First-principles data

DFT (PBEsol) run on Ta2Co3Cu in R-3m finished: bulk modulus B0 = 258 GPa
DFT (r2SCAN) run on Cs2GeBr4 in I4/mmm finished: bulk modulus B0 = 17 GPa
DFT (PBEsol) run on Rh5CoAl6 in Cmmm finished: bulk modulus B0 = 209 GPa
SevenNet-l3i5 (machine-learned potential) run on MgCaLi2F6 in R3 finished: bulk modulus B0 = 51 GPa
hybrid DFT (HSE06) run on Ag6TaMg in P4/mmm, with the lattice vectors of MgTaPd6 finished: bulk modulus B0 = 214 GPa
DFT (PBEsol) run on AlFeGe in I4mm finished: bulk modulus B0 = 153 GPa
PET-OMat-S (machine-learned potential) run on BiSn4As2 in P1 finished: bulk modulus B0 = 30 GPa
DFT (PBEsol) run on NbZrCrN3 in I4mm finished: bulk modulus B0 = 251 GPa
rVV10 run on Y4SeS2 in R-3m finished: bulk modulus B0 = 73 GPa
PET-OMat-S (machine-learned potential) run on V9S8 in P1 finished: bulk modulus B0 = 106 GPa
DFT (r2SCAN) run on In4P2AsSb in Pmm2 finished: bulk modulus B0 = 58 GPa
DFT (r2SCAN) run on Al3InSbAs3 in Pmm2 finished: bulk modulus B0 = 66 GPa